Formula & Symmetry & Case & Functional & Result \\
\hline
Ag5SiO4 & Pnnm & (010) surface, ending in O over 2 O & r2SCAN & perpendicular relaxation of the outermost oxygen atoms away from the slab's central plane -0.20 Å \\
Nb4Ti(1 1 1) surface & Fmmm, no. 69 & terminated by Nb over Nb and Ti & r2SCAN & perpendicular relaxation of the outermost niobium atoms away from the slab's central plane -0.23 Å \\
Ba6Ge5N2(0 0 1) surface & Pmmn, no. 59 & terminated by 2 Ba over Ge & r2SCAN & perpendicular relaxation of the outermost barium atoms away from the slab's central plane -0.25 Å \\
N3O9Tm(1 0 1) surface & P2_1/c, no. 14 & terminated by O (out of NO3) over O (out of NO), half a layer of O, N (out of NO), TmO, NO2 (out of NO3) and NO2 & r2SCAN+rVV10 & perpendicular relaxation of the outermost oxygen atoms away from the slab's central plane -0.03 Å \\
beta-P4Ru(1 1 -2) surface & - & terminated by P over P, 2 P, P, P and 3 Ru & r2SCAN & perpendicular relaxation of the outermost phosphorus atoms away from the slab's central plane -0.07 Å \\
NaNdS2(10-11) surface & R-3m, no. 166 & terminated by half a layer of Na over S & r2SCAN & perpendicular relaxation of the outermost sodium atoms away from the slab's central plane -0.36 Å \\
F6IrZn(01-12) surface & R-3, no. 148 & terminated by F over 2 F & r2SCAN & perpendicular relaxation of the outermost fluorine atoms away from the slab's central plane 0.07 Å \\
orthorhombic perovskite CaIrO3(1 0 0) surface & - & terminated by 2 O over Ca & r2SCAN & perpendicular relaxation of the outermost oxygen atoms away from the slab's central plane 0.06 Å \\
ordered Mg0.5Hg0.5O(11-20) surface & R-3m, no. 166 & terminated by MgHgO2 over MgHgO2 & r2SCAN & perpendicular relaxation of the outermost magnesium atoms away from the slab's central plane -0.29 Å; perpendicular relaxation of the outermost mercury atoms away from the slab's central plane 0.12 Å; perpendicular relaxation of the outermost oxygen atoms away from the slab's central plane 0.01 Å \\
B1 AgCl(3 1 1) surface & - & terminated by half a layer of Ag over Cl & r2SCAN & perpendicular relaxation of the outermost silver atoms away from the slab's central plane -1.03 Å \\
CaCoN3(1 1 -1) surface & C2/m, no. 12 & terminated by N over N and CaCoN & r2SCAN & perpendicular relaxation of the outermost nitrogen atoms away from the slab's central plane -0.32 Å \\
Al2MnTi(1 0 2) surface & P4/mmm, no. 123 & terminated by Al2MnTi over Al2MnTi & r2SCAN & perpendicular relaxation of the outermost aluminum atoms away from the slab's central plane 0.09 Å; perpendicular relaxation of the outermost titanium atoms away from the slab's central plane -0.03 Å; perpendicular relaxation of the outermost manganese atoms away from the slab's central plane 0.04 Å \\
Cl3NPr4S3(10-10) surface & P6_3mc, no. 186 & terminated by S over 2 Cl & r2SCAN & perpendicular relaxation of the outermost sulfur atoms away from the slab's central plane 0.01 Å \\
CuEuO2(01-12) surface & R-3m, no. 166 & terminated by O over EuCu & r2SCAN & perpendicular relaxation of the outermost oxygen atoms away from the slab's central plane -0.15 Å \\
C49 Si2Zr(0 2 1) surface & - & terminated by Si over Si and Zr & r2SCAN & perpendicular relaxation of the outermost silicon atoms away from the slab's central plane 0.01 Å \\
Ba2In4PdPt(1 0 0) surface & Amm2, no. 38 & terminated by half a layer of BaPd over In & r2SCAN & perpendicular relaxation of the outermost barium atoms away from the slab's central plane -0.06 Å; perpendicular relaxation of the outermost palladium atoms away from the slab's central plane -0.48 Å \\